Computed values

Formula & Space group & System & Theory & Remark & Result \\
\hline
In₃Sc₄N₇ & R3̄m, no. 166 & biaxially strained by -2% in the (0001) plane & PBE & - & energy relative to the unstrained cell 13.77 meV/atom; mean in-plane stress, positive in tension -9.155 GPa \\
cubic BaSnO3 & Pm-3m & -1% uniaxial strain along [001] & PET-OMat-S (machine-learned potential) & - & energy relative to the unstrained cell 1.004 meV/atom; uniaxial stress, positive in tension -2.211 GPa \\
Nb₃TaN₄ & P6̄m2, no. 187 & biaxially strained by +1.5% in the (0001) plane & PBE & - & energy relative to the unstrained cell 10.76 meV/atom; mean in-plane stress, positive in tension 10.38 GPa \\
Ge₃Si & P3m1, no. 156 & biaxially strained by +0.75% in the (0001) plane & PBEsol & - & energy relative to the unstrained cell 1.352 meV/atom; mean in-plane stress, positive in tension 1.319 GPa \\
Fe₂CsSiAs & I4mm, no. 107 & biaxially strained by +1.5% in the (001) plane & PET-OMat-S (machine-learned potential) & doubtful: it relaxed to a cell whose proportions differ from the given one's by over 8% & energy relative to the unstrained cell 0.426 meV/atom; mean in-plane stress, positive in tension 0.208 GPa \\
Pt3Ni3Sn2 & P-4m2 & -2.4% uniaxial strain along [110], other dimensions held & PET-MAD-S 1.6 (machine-learned potential) & - & energy relative to the unstrained cell 8.357 meV/atom; uniaxial stress, positive in tension -8.009 GPa \\
Nb₅ZrCN₅ & P4mm, no. 99 & -0.8% axial strain in the [001] direction & MACE-MPA-0 (machine-learned potential) & - & energy relative to the unstrained cell 0.772 meV/atom; uniaxial stress, positive in tension -2.815 GPa \\
NbScSr₂O₆ & I4/m, no. 87 & uniaxially strained by +3% along [100], zero transverse strain & MACE-MPA-0+D3(BJ) (machine-learned potential) & - & energy relative to the unstrained cell 8.571 meV/atom; uniaxial stress, positive in tension 6.724 GPa \\
TiZrSe₄ & I4̄m2, no. 119 & +1.5% axial strain in the [100] direction & PBEsol & - & energy relative to the unstrained cell 2.614 meV/atom; uniaxial stress, positive in tension 2.463 GPa \\
Ni₆FeMn & P4/mmm, no. 123 & +1.6% axial strain in the [001] direction & PET-OMat-S (machine-learned potential) & - & energy relative to the unstrained cell 1.283 meV/atom; uniaxial stress, positive in tension 2.391 GPa \\
Ni2Pt2GeSi3 & Pm & +0.8% uniaxial strain along [010] & RPBE & - & energy relative to the unstrained cell 0.336 meV/atom; uniaxial stress, positive in tension 0.837 GPa \\
ZnSnO₃ (zinc metastannate) & C2/m, no. 12 & +3% axial strain in the [001] direction & rigid-ion Morse (force field) & - & energy relative to the unstrained cell 4.146 meV/atom; uniaxial stress, positive in tension 3.761 GPa \\